## Ti located at the Σ5 (001) twist grain boundary of fcc Rh, A = 0.72 nm² per solute
DFT-PBEsol results
remark: only its sign in r2SCAN was checked against measurements
Rice-Wang change in work of separation per solute atom, solute at its most stable site on either fracture surface (negative if embrittling): -0.17 eV

## S at the Cu/TiN coincidence phase boundary with (111) planes facing each other and Ti-terminated TiN, solute coverage 1 atom per 0.66 nm², 4:3 coincidence cell, 30° rotation, TiN strained -2.4% and -2.4%
DFT-PBEsol results
remark: the same calculation in r2SCAN missed its lab check; an idealized interface, with no sites tried inside the TiN; the conductor would break within itself first
change in Griffith work of interfacial separation per solute atom (Rice-Wang, negative if embrittling), solute on the copper fracture surface: -0.87 eV

## Ge at the Cu/β-Si3N4 coincidence phase boundary, (111) plane of Cu against (0001) plane of β-Si3N4, solute coverage 1 atom per 0.50 nm², 9:1 coincidence cell, 0° rotation, Si3N4 strained -0.3% and -0.3%
DFT-PBEsol results
remark: the same calculation in r2SCAN missed its lab check; an idealized interface, with no sites tried inside the Si3N4; the conductor would break within itself first; the fracture surfaces are metastable
change in Griffith work of interfacial separation per solute atom (Rice-Wang, negative if embrittling), solute on the copper fracture surface: -0.61 eV

## Ag_Al at the Σ5 (310)[001] STGB of CsCl-type RuAl, A = 0.84 nm² per solute
DFT-r2SCAN results
remark: not checked against measurements
Rice-Wang strengthening energy per solute atom (positive = strengthening, negative = embrittling), solute left at its as-cleaved site: -0.09 eV
change in ideal work of separation per area, solute remaining where cleavage leaves it: -0.02 J m-2
surface segregation energy from a substitutional site in bulk RuAl, solute left at its as-cleaved site (negative if bound): -1.76 eV

## interstitial F at the metastable form of the coincidence interface of Al-terminated θ-CuAl2(001) with N-terminated WC-type TaN(0001), solute coverage 1 atom per 1.08 nm², 3:15 coincidence cell, 15° rotation, TaN strained 0.1% and -3.7%
DFT-r2SCAN results
remark: this method missed its lab check; an idealized interface, with no sites tried inside the TaN; the clean interface may be only metastable; a lower structure may exist; the fracture surfaces are metastable; a lower, rearranged form on a fracture surface isn't counted; the host has moments that may be an artifact; the conductor would break within itself first
Rice-Wang change in work of separation per solute atom, solute on the CuAl2 fracture surface (negative if embrittling): -0.52 eV
ΔW_sep/A, solute on the CuAl2 fracture surface: -0.08 J m-2

## P_Al at the Σ3 (111)[1-10] STGB in CsCl-type IrAl, A = 0.62 nm² per solute
DFT-r2SCAN results
remark: not checked against measurements; the fracture surfaces are metastable
Rice-Wang change in work of separation per solute atom, solute at its most stable site on either fracture surface (negative if embrittling): -1.95 eV
change in work of separation per area, solute in the most favourable surface site on either side of the fracture: -0.50 J m-2
energy to transfer the solute from a substitutional site in bulk IrAl to its most stable site on either fracture surface: -4.30 eV

## nitrogen atom in an interstitial hole at the Σ5 (310)[001] symmetric tilt coincidence-site-lattice boundary in CsCl-structure RhAl, A = 0.84 nm² per solute
RPBE results
remark: not checked against measurements
Rice-Wang strengthening energy per solute atom (positive = strengthening, negative = embrittling), solute left at its as-cleaved site: 0.35 eV

## Zn substituting for Sc at the Σ5 (210)[001] symmetric tilt grain boundary in L1_2-Al3Sc, A = 1.12 nm² per solute
RPBE results
remark: not checked against measurements
Rice-Wang strengthening energy per solute atom (positive = strengthening, negative = embrittling), solute left at its as-cleaved site: -0.10 eV

## S substituting for Ni at the metastable form of the coincidence interface of NiAl(110) with N-terminated wurtzite AlN(000-1), one solute atom per 0.93 nm², matched at 8:11 surface cells, rotated by 12.4°, AlN strained by 3.7% and -2.7%
DFT-r2SCAN results
remark: this method missed its lab check; an idealized interface, with no sites tried inside the AlN; the clean interface may be only metastable; a lower, rearranged form isn't counted; the conductor would break within itself first; the fracture surfaces are metastable; includes a transfer of charge that parted faces wouldn't have
Rice-Wang change in work of separation per solute atom, solute on the AlN fracture surface (negative if embrittling): -1.48 eV
ΔW_sep/A, solute on the AlN fracture surface: -0.26 J m-2

## Mn_Al substitutional defect at the coincidence interface between Al3Sc(111) and O-terminated SiO2(0001) (α-quartz), solute coverage 1 atom per 0.87 nm², 3:4 coincidence cell, 30° rotation, SiO2 strained 1.7% and 1.7%
DFT-PBEsol results
remark: the same calculation in r2SCAN missed its lab check; an idealized interface, with no sites tried inside the SiO2; the partner has distorted; a lower structure may exist; the conductor would break within itself first; the fracture surfaces are metastable; the bare oxygen-rich face may have a lower form
Rice-Wang change in work of separation per solute atom, solute on the Al3Sc fracture surface (negative if embrittling): 0.21 eV

## S at the Σ9 (221)[1-10] symmetric tilt grain boundary in bcc Mo, one solute atom per 0.89 nm²
DFT-PBEsol results
remark: only its sign in r2SCAN was checked against measurements
Rice-Wang strengthening energy per solute atom (positive = strengthening, negative = embrittling), solute left at its as-cleaved site: -1.56 eV

## Cu at the coincidence interface of Mo(110) with Ta-terminated WC-type TaN(0001), one solute atom per 1.05 nm², matched at 15:14 surface cells, rotated by 0.4°, TaN strained by 1.4% and -0.7%
DFT-PBEsol results
remark: the same calculation in r2SCAN missed its lab check; an idealized interface, with no sites tried inside the TaN
change in Griffith work of interfacial separation per solute atom (Rice-Wang, negative if embrittling), solute on the molybdenum fracture surface: -0.51 eV

## interstitial C at the coincidence interface of Si-terminated CoSi2(111) with bcc Ta(110), solute coverage 1 atom per 1.22 nm², 5:8 coincidence cell, 24.7° rotation, Ta strained 0.5% and -1.5%
DFT-PBEsol results
remark: the same calculation in r2SCAN missed its lab check; an idealized interface, with no sites tried inside the Ta; the conductor would break within itself first
change in Griffith work of interfacial separation per solute atom (Rice-Wang, negative if embrittling), solute on the tantalum fracture surface: -0.45 eV

## Sn at the coincidence-site interface formed by joining Cu(111) to Ru(0001), solute coverage 1 atom per 0.72 nm², 13:12 coincidence cell, 16.1° rotation, Ru strained -2.7% and -2.7%
DFT-r2SCAN results
remark: this method missed its lab check; an idealized interface, with no sites tried inside the Ru; the conductor would break within itself first
change in Griffith work of interfacial separation per solute atom (Rice-Wang, negative if embrittling), solute on the ruthenium fracture surface: -1.11 eV
ΔW_sep per unit area, solute staying with the Ru slab on separation: -0.25 J m-2

## S substituting for Ni at the coincidence interface of NiAl(110) with Ta-terminated WC-type TaN(0001), one solute atom per 1.51 nm², matched at 13:20 surface cells, rotated by 16.1°, TaN strained by 1.5% and -0.6%
DFT-PBEsol results
remark: the same calculation in r2SCAN missed its lab check; an idealized interface, with no sites tried inside the TaN; the conductor would break within itself first
Rice-Wang change in work of separation per solute atom, solute on the NiAl fracture surface (negative if embrittling): -1.06 eV

## Co at the fcc Cu Σ5 (210)[001] symmetric tilt GB, A = 0.86 nm² per solute
DFT-PBEsol results
remark: only its sign in r2SCAN was checked against measurements
Rice-Wang change in work of separation per solute atom, solute at its most stable site on either fracture surface (negative if embrittling): -0.19 eV

## Cu-site Co at the symmetric tilt grain boundary with (112) boundary plane and [1-10] tilt axis in θ-CuAl2, A = 0.83 nm² per solute
RPBE results
remark: not checked against measurements; the fracture surfaces are metastable
Rice-Wang change in work of separation per solute atom, solute at its most stable site on either fracture surface (negative if embrittling): 0.53 eV

## interfacial H in the Ir(111)/Ta-TaN(0001) coincidence interface (Ta-terminated TaN, WC structure type), solute coverage 1 atom per 1.02 nm², 16:13 coincidence cell, 13.9° rotation, TaN strained 2.7% and 2.7%
DFT-r2SCAN results
remark: this method missed its lab check; an idealized interface, with no sites tried inside the TaN; the host has moments that may be an artifact; the conductor would break within itself first
change in Griffith work of interfacial separation per solute atom (Rice-Wang, negative if embrittling), solute on the iridium fracture surface: -0.32 eV
ΔW_sep per unit area, solute staying with the Ir slab on separation: -0.05 J m-2

## B at the coincidence interface of W(001) with TiN(001), one solute atom per 0.80 nm², matched at 8:9 surface cells, rotated by 45°, TiN strained by -0.2% and -0.2%
DFT-PBEsol results
remark: the same calculation in r2SCAN missed its lab check; an idealized interface, with no sites tried inside the TiN
change in Griffith work of interfacial separation per solute atom (Rice-Wang, negative if embrittling), solute on the tungsten fracture surface: 0.21 eV

## P substituting for Si at the coincidence interface of tetragonal MoSi2(110) with Si-terminated 3C-SiC(111), solute coverage 1 atom per 0.71 nm², 4:9 coincidence cell, 0.1° rotation, SiC strained -2% and -2.3%
DFT-r2SCAN results
remark: this method missed its lab check; an idealized interface, with no sites tried inside the SiC; includes a transfer of charge that parted faces wouldn't have
Rice-Wang change in work of separation per solute atom, solute on the SiC fracture surface (negative if embrittling): -0.74 eV
ΔW_sep/A, solute on the SiC fracture surface: -0.17 J m-2

## Ta impurity at the (20-21) symmetric tilt boundary with [1-210] tilt axis in hexagonal close-packed Ru, A = 0.72 nm² per solute
RPBE results
remark: only its sign in r2SCAN was checked against measurements
Rice-Wang strengthening energy per solute atom (positive = strengthening, negative = embrittling), solute left at its as-cleaved site: 0.26 eV

## Cl substituting for Si at the coincidence interface of Si-terminated CoSi2(111) with N-terminated wurtzite AlN(000-1), solute coverage 1 atom per 1.10 nm², 9:13 coincidence cell, 13.9° rotation, AlN strained 0.7% and 0.7%
RPBE results
remark: the same calculation in r2SCAN missed its lab check; an idealized interface, with no sites tried inside the AlN; the conductor would break within itself first
Rice-Wang change in work of separation per solute atom, solute on the CoSi2 fracture surface (negative if embrittling): -1.58 eV

## S substituting for Co at the coincidence interface of Si-terminated CoSi2(111) with two sheets of graphene, one solute atom in 1.10 nm², cells matched 3:7 at the surfaces, in-plane twist 10.9°, graphene strains 0.1% and 0.1%
r²SCAN+rVV10 results
remark: the same calculation in r2SCAN missed its lab check; an idealized interface, with no sites tried inside the graphene
Rice-Wang change in work of separation per solute atom, solute on the CoSi2 fracture surface (negative if embrittling): -0.45 eV
ΔW_sep/A, solute on the CoSi2 fracture surface: -0.07 J m-2

## interstitial C at the Σ3 (112)[1-10] symmetric tilt grain boundary in fluorite CoSi2, one solute atom per 1.04 nm²
RPBE results
remark: not checked against measurements; the fracture surfaces are metastable
Rice-Wang strengthening energy per solute atom (positive = strengthening, negative = embrittling), solute left at its as-cleaved site: -0.12 eV

## B at the Ir/TiN coincidence phase boundary with (111) planes facing each other and N-terminated TiN, solute coverage 1 atom per 1.02 nm², 16:13 coincidence cell, 13.9° rotation, TiN strained 0.8% and 0.8%
RPBE results
remark: the same calculation in r2SCAN missed its lab check; an idealized interface, with no sites tried inside the TiN
Rice-Wang change in work of separation per solute atom, solute on the TiN fracture surface (negative if embrittling): -0.76 eV

## boron at the coincidence interface of iridium (111) with silicon-terminated 3C-SiC(111), solute coverage 1 atom per 0.77 nm², 4:3 coincidence cell, 30° rotation, SiC strained 1.9% and 1.9%
DFT-r2SCAN results
remark: this method missed its lab check; an idealized interface, with no sites tried inside the SiC; the conductor would break within itself first
change in Griffith work of interfacial separation per solute atom (Rice-Wang, negative if embrittling), solute on the iridium fracture surface: -0.19 eV
ΔW_sep per unit area, solute staying with the Ir slab on separation: -0.04 J m-2

## H-doped Σ3 (111)[1-10] symmetric tilt grain boundary of fcc Ir, A = 0.77 nm² per solute
RPBE results
remark: only its sign in r2SCAN was checked against measurements
Rice-Wang change in work of separation per solute atom, solute at its most stable site on either fracture surface (negative if embrittling): -1.48 eV

## Cl on the Ti site at the (101) twin boundary in C54 TiSi2, one solute atom per 0.80 nm², Miller indices for the setting with short a, intermediate b and long c
DFT-PBEsol results
remark: not checked against measurements; a lower, rearranged form isn't counted
Rice-Wang change in work of separation per solute atom, solute at its most stable site on either fracture surface (negative if embrittling): -4.85 eV

## Mn-decorated coherent Rh(111)/Ru(0001) interface, solute coverage 1 atom per 0.75 nm², 1:1 coincidence cell, 0° rotation, Ru strained -0.6% and -0.6%
DFT-PBEsol results
remark: the same calculation in r2SCAN missed its lab check; an idealized interface, with no sites tried inside the Ru; the conductor would break within itself first
change in Griffith work of interfacial separation per solute atom (Rice-Wang, negative if embrittling), solute on the rhodium fracture surface: -0.04 eV

## P substituting for Cu at the coincidence interface of Al-terminated θ-CuAl2(001) with TiN(001), solute coverage 1 atom per 0.72 nm², 1:4 coincidence cell, 0° rotation, TiN strained 0.3% and 0.3%
DFT-PBEsol results
remark: the same calculation in r2SCAN missed its lab check; an idealized interface, with no sites tried inside the TiN
Rice-Wang change in work of separation per solute atom, solute on the CuAl2 fracture surface (negative if embrittling): -1.02 eV

## Cl substituting for Mo at the (112)[1-10] symmetric tilt grain boundary in C11b MoSi2, one solute atom per 0.82 nm²
DFT-r2SCAN results
remark: not checked against measurements
Rice-Wang change in work of separation per solute atom, solute at its most stable site on either fracture surface (negative if embrittling): -4.88 eV
change in work of separation per area, solute in the most favourable surface site on either side of the fracture: -0.96 J m-2
energy to transfer the solute from a substitutional site in bulk MoSi2 to its most stable site on either fracture surface: -7.01 eV

## bcc W symmetric tilt Σ9 (114)/[1-10] GB with P solute, A = 0.85 nm² per solute
DFT-PBEsol results
remark: only its sign in r2SCAN was checked against measurements
Rice-Wang change in work of separation per solute atom, solute at its most stable site on either fracture surface (negative if embrittling): -1.23 eV